DFT results

a collision-limit estimate on ωB97M(2)//PBE0-D3(BJ) gives the gas-phase reaction ScCl2(NHMe) → ScCl2 + NHMe (remark: not checked against measurements) a log10(k∞,max/s⁻¹) at 200 °C of -25.3, a log10(k∞,max/s⁻¹) at 300 °C of -17.6 and a log10(k∞,max/s⁻¹) at 400 °C of -12.3.

a collision-limit estimate on r²SCAN-D4//PBE0-D3(BJ) gives the gas-phase reaction [Y(iBu)3]2 → 2 Y(iBu)3 (remark: not checked against measurements) a log10(k∞,max/s⁻¹) at 200 °C of -0.4, a log10(k∞,max/s⁻¹) at 300 °C of 3.3 and a log10(k∞,max/s⁻¹) at 400 °C of 6.0.